Computed values

| Formula | System | Theory | Remark | Result |
|---|---|---|---|---|
| amorphous SiO2 slab with an areal density of 4.1 OH per nm² | etch step (*O)2SiF2 + HF(g) + HF(g) → (*O)SiF3 + *OH + HF(g) (HF breaking the Si-O back bond, with a second HF as the proton's relay; once the site has reacted with 1 HF), at a site where one Si atom starts bonded to F at 1.57, F at 1.57, O at 1.61, O at 1.61 Å, 1.45 nm² cell | r2SCAN+rVV10 | one patch of a glass that a learned potential made; one site of one small amorphous model; the surface is metastable, as it has a lower form | Bader atomic charge of the reacting silicon atom in the transition-state structure 3.38 e; Bader atomic charge of the reacting oxygen atom in the transition-state structure -1.58 e |
| amorphous Si3N4 with 4.3×10¹⁴ cm⁻² NH2 and 4.3×10¹⁴ cm⁻² NH | reaction CHO2* + H2 → HCOOH + H* at a full inhibitor layer of HCOOH (bound by HCOOH + NH2* → CHO2* + NH3; 4.3 per nm²), 1.16 nm² cell | r2SCAN+rVV10 | one patch of a glass that a learned potential made; the slab has a lower form | QTAIM charge of the reacting Si atom at the transition state 3.19 e |